DFT results

CdMgI4 [C2/m, monoclinic]; PBE0@PBE; computed lowest direct band-gap energy E_dir 4.133 eV
Sc2GeHfO7 [Cm], (010) surface, 8.8 Å film; r²SCAN; mean nearest-neighbour distance 1.876 angstrom; separation of the film's two opposite outermost atomic planes 7.928 angstrom; minimum distance between any two atoms 1.728 angstrom
Ti3SeS2 [P-6m2, hexagonal], hafnium dopant on a titanium site (next to 3 S and 3 Se), 1 out of 12; GGA-PBE; a 3.331 angstrom; c lattice constant 9.911 angstrom; doped-site bond distance d_avg, averaged over the 6 nearest neighbours 2.593 angstrom; per-atom volume change ΔV/V0 1.429 %
rock salt strontium telluride(110) slab [Fm-3m, cubic], slab thickness = 11.7 Å; PW91 (remark: doubtful: it includes the strain energy of another functional's geometry); E_surf 0.58 J/m2
RbCsTeBr6 [F-43m, cubic]; GGA-PBE; mh* (harmonic average over directions) 1.968 m_e; shear modulus (VRH average) 4.38 GPa; Young's modulus (Voigt–Reuss–Hill average) 11.18 GPa; ω_max(Γ) of the simulation cell 184.8 cm-1; mixing energy relative to Rb2TeBr6 and Cs2TeBr6 in the Fm-3m structure 0.951 meV atom⁻¹; Poisson's ratio (Voigt–Reuss–Hill average) 0.276
yttrium niobate(100) slab [P21, monoclinic], slab thickness = 10.2 Å; GGA-PBEsol; ionization potential 6.82 eV
PbSnSe2 [R-3m], In substituting for Pb, 1 in 7; GGA-PBE (remark: doubtful); net μ_spin per cell 0.197 Bohr magnetons; maximum site-projected spin moment 0.034 Bohr magnetons
Sn12Si7Ge [Pm, monoclinic]; r²SCAN; density 4.876 g cm⁻³; mean nearest-neighbour distance 2.577 angstrom; a 7.482 angstrom; lattice parameter b 4.362 angstrom; c lattice constant 17.84 angstrom; β angle of the conventional unit cell 97.81 °
alpha-rhodium(III) oxide, neutral hydrogen interstitial, periodic cell with 40 atoms; GGA-PBE (remark: doubtful: the moment doesn't fit the electron count, so bands are partly filled on this k-mesh); net μ_spin per cell 0.746 Bohr magnetons; maximum site-projected spin moment 0.302 Bohr magnetons
Ni4SiGe3 [P21/m, monoclinic]; PET-OMat-S (machine-learned potential); volume 13.3 A^3/atom
ZnMg3O4 [Pmmm, orthorhombic]; PBE+U; computed Eg 3.48 eV
CuTaS3 [Pnma], (001) surface, 17.5 Å film; GGA-PBEsol; mean nearest-neighbour distance 2.267 angstrom; separation of the film's two opposite outermost atomic planes 15.48 angstrom; minimum distance between any two atoms 2.244 angstrom
PtSnS4 [C2/m, monoclinic], 2D form, thickness 1 layer; GLLB-SC; average electron effective mass 0.55 m_e
AlIn2Sc2N5 [C2/m, monoclinic]; HSE; computed widest gap in the density of states around EF 2.686 eV; computed gap between the highest occupied and lowest unoccupied levels 2.686 eV
GaAlIn2O6 [R3, rhombohedral]; HSE06@PBE; computed Eg 3.79 eV
CuPt, (11-20)-cut slab, film thickness ~10 Å, {110}-oriented with respect to the parent cubic axes; RPBE; E_vac − EF 4.68 eV
K2Rb3CsBr6 [Cmmm, orthorhombic]; GGA-PBE; average high-frequency dielectric constant 2.836; static refractive index n(0) averaged over directions 1.684
3R-molybdenum diselenide [R3m, rhombohedral]; rVV10; a 3.360 angstrom; c lattice constant 19.60 angstrom; density 6.600 g cm⁻³; mean nearest-neighbour distance 2.569 angstrom; mean interlayer distance 6.532 angstrom; vs experiment: a = 3.292, c = 19.392 Å (3R); MoSe2 (P63/mmc): density = 6.9 g/cm³
Ca3MgSe4 [Pm-3m]; DFT-LDA; mh* (harmonic average over directions) 0.317 m_e; shear modulus (VRH average) 37.06 GPa; Young's modulus (Voigt–Reuss–Hill average) 91.45 GPa; ω_max(Γ) of the simulation cell 229.2 cm-1; mixing energy relative to MgSe and CaSe in the Fm-3m structure 33.76 meV atom⁻¹; Poisson's ratio (Voigt–Reuss–Hill average) 0.234
C15 Co2Ta [Fd-3m, cubic], palladium dopant on a cobalt site, 1 out of 16; PET-OMat-S (machine-learned potential); substitution energy 0.36 eV
W3NbS4Se4 [Cm, monoclinic], 2D form, thickness 1 layer; rev-vdW-DF2; heat of formation -0.75 eV atom⁻¹
GeSi11 [Pmm2, orthorhombic]; HSE; computed widest gap in the density of states around EF 1.173 eV; computed gap between the highest occupied and lowest unoccupied levels 1.173 eV
NbSiC2 [R3m, rhombohedral]; optB88-vdW; D(E) averaged from about 0.4 eV below to about 0.4 eV above EF 0.418 states/eV per atom
HfZnSb2(11-20) slab [R3m, rhombohedral], slab thickness = 9.0 Å; PET-OMat-S (machine-learned potential); E_surf -0.31 J/m2